Simulation summary

1. N2 on hydroxyl-covered wurtzite ZnO (10-10) with μ1-OH, bridging OH and H2O densities of 3.0, 3.0 and 3.0 nm⁻², respectively, molecular adsorption, coverage 0.75 nm⁻²: r²SCAN+rVV10 shortest nonbonded distance from adsorbate N to surface Zn 3.43 Å, largest change in N-N bond length on adsorption 0.001 Å